Simulation summary

bare Si0.5Ge0.5(100), with buckled dimers (p(2×2)), recoil ejection of Si from the surface, kick 50° from the outward normal at a random open azimuth to the Si atom, which has 3 Si-Ge bonds to the surface and lies 0.88 Å below the highest atom, 1.22 nm² cell at 0 K, one trajectory after a recoil of 7.029 eV / r²SCAN molecular dynamics / perpendicular kinetic energy E⊥ of Si at 115.31 fs: 0.38 eV / perpendicular kinetic energy E⊥ of Si at 148.07 fs: 0.25 eV